Within DFT (LDA), a substitutional N impurity at the C site (N$_\text{C}$) in Ru$_6$Hf$_2$C (space group Fm$\bar{3}$m, No. 225) (1 in 4) (remark: doubtful: it includes the strain energy of another functional's geometry) is found to have a substitution energy E$_{sub}$ of -1.19 eV. A substitutional Cd impurity at the In site (Cd$_\text{In}$) (site 2 of 3) in Al$_3$Ga$_2$In$_3$As$_8$ (space group P222, No. 16) (1 in 6) was studied in SevenNet-l3i5 (machine-learned potential), where its substitution energy E$_{sub}$ equals 0.19 eV. Within DFT (r2SCAN), a substitutional Pb impurity at the Ga site (Pb$_\text{Ga}$) (next to 1 In, 2 S and 1 Se) in a sheet of Ga$_3$In$_3$SSe$_5$ (1 in 9) is found to have a substitution energy E$_{sub}$ of 1.37 eV. Within DFT-PBEsol, a substitutional Lu impurity at the Ta site (Lu$_\text{Ta}$) (6-fold site) in TaN (space group P$\bar{6}$2m, No. 189) (1 in 18) is found to have a substitution energy E$_{sub}$ of -0.67 eV. Fe substituting for Co in Ba2CoReO6 (space group Fm-3m) (1 in 4) was studied in DFT-PBEsol (remark: not the ground state; doubtful), where its substitution energy E$_{sub}$ equals -0.55 eV. Within PET-OMAD-S (machine-learned potential), Te substituting for P in La8P3NS3 (space group R-3m) (1 in 6) is found to have a substitution energy E$_{sub}$ of 0.26 eV. Within rMS-RPBEl, a substitutional Br impurity at the Se site (Br$_\text{Se}$) in orthorhombic GeSe (1 in 16) (remark: doubtful: it includes the strain energy of another functional's geometry) is found to have a substitution energy E$_{sub}$ of 0.74 eV. Within optB88-vdW, a substitutional Pt impurity at the Ni site (Pt$_\text{Ni}$) in NiRhSi$_2$ (space group P4mm, No. 99) (1 in 8) (remark: doubtful: it includes the strain energy of another functional's geometry) is found to have a substitution energy E$_{sub}$ of -0.31 eV. Within SevenNet-0 (machine-learned potential), a substitutional Fe impurity at the Ni site (Fe$_\text{Ni}$) in Al$_6$CuNi$_2$Pt$_3$ (space group P2/m, No. 10) (1 in 4) (remark: doubtful: it relaxed to a cell whose proportions differ from the given one's by over 8%) is found to have a substitution energy E$_{sub}$ of 0.22 eV. Within SevenNet-0 (machine-learned potential), a substitutional Mg impurity at the In site (Mg$_\text{In}$) in Al$_5$InAs$_6$ (space group C2, No. 5) (1 in 4) is found to have a substitution energy E$_{sub}$ of -0.63 eV. Within PET-OMat-S+D3(BJ) (machine-learned potential), a Bi substitutional on Ir in rhombohedral Ca4IrO6 (space group R-3c, rhombohedral) (on 1 of 4 sublattice sites) is found to have a substitution energy E$_{sub}$ of 0.34 eV. A substitutional F impurity at the O site (F$_\text{O}$) in IrRb$_2$CsO$_4$ (space group I$\bar{4}$m2, No. 119) (1 in 16) was studied in hybrid DFT (HSE06), where its substitution energy E$_{sub}$ equals -2.43 eV.